Calculations on Sc2WO6 in P212121 with DFT (PBEsol) yield a ΔEf of -2.99 eV/atom.